Simulation summary

At the optB88-vdW level, Ta4CN (P-3m1) shows a density of states within about 0.4 eV of the Fermi level of 0.360 states/eV per atom. According to DFT-PBEsol, Pt3PdSi4 (P2_1/m) has a lattice constant a of 5.573 Å, a lattice constant b of 3.569 Å, a lattice constant c of 11.91 Å, a density of 11.27 g/cm³, a mean distance to the nearest neighbour of 2.425 Å and a β of the conventional cell of 90.08 °. At the DFT-PBEsol level, a (10-10)-oriented surface of hexagonal Laves phase Be2Fe (film thickness 3.6 Å) shows a density of states within about 0.2 eV of the Fermi level of 0.512 states/eV per atom, a spin polarisation near the Fermi level of -16.39 % and a largest spin moment on one atom of 2.251 μB. According to DFT-r2SCAN, the (001) surface of rock-salt ScN (Fm-3m) (6.7 Å film) (remark: doubtful: it includes the strain energy of another functional's geometry) has a surface energy of 1.3 J/m2. According to PET-OMat-S (machine-learned potential), a (100)-oriented surface of YMn2GeC (Cmcm) (film thickness 3.7 Å) has a surface energy of 1.7 J/m2. At the MS2 level, a (10-11)-oriented surface of Ba2P (R-3m) (film thickness 3.9 Å) (remark: doubtful: it includes the strain energy of another functional's geometry) shows a surface energy of 0.4 J/m2. At the PET-OMAD-S (machine-learned potential) level, SiGe (Pmna) shows a formation energy of 0.0 eV/atom. According to DFT-r2SCAN, Zr6Co4GeSi5 (Cm) has a formation energy of -0.8 eV/atom. At the PBE+D3 level, the neutral V_{Li} defect in LiGaSSe (P3m1) (pure-element reservoirs, 36-atom supercell) (remark: doubtful: it includes the strain energy of another functional's geometry) shows a formation energy of 2.6 eV. According to PW91, a (100)-oriented surface of Ga3As2Sb (C2) (film thickness 6.2 Å) (remark: doubtful: it includes the strain energy of another functional's geometry) has a surface energy of 0.5 J/m2. At the PET-OMat-S (machine-learned potential) level, a (010)-oriented surface of bismuth antimonide (P2_1/m) (film thickness 13.4 Å) shows a surface energy of 0.4 J/m2. According to DFT-r2SCAN, the Cd_{Bi} defect in YBi2O4Cl (P4/mmm) (x_Cd = 12.5%) has a lattice constant a of 3.874 Å, a lattice constant c of 8.879 Å, a mean distance from the doped site to its 4 nearest neighbours of 2.279 Å and a change in volume per atom of -0.536 %. At the vdW-DF-cx level, the Sb_{Te} defect (site 1 of 2) in W4S3Se3Te2 (P3m1) (substituted fraction x = 1/6) (remark: doubtful) shows a net spin moment of the cell of 0.489 μB and a largest spin moment on one atom of 0.090 μB. At the DFT-PBEsol level, HfWN2 (P-6m2) shows a formation energy of -1.1 eV/atom. At the DFT (LDA) level, zircon-type yttrium vanadate shows a formation energy of -3.3 eV/atom. At the DFT-PBE level, Fe3Ni2 (C2/m) shows a shortest distance between two atoms of 2.436 Å.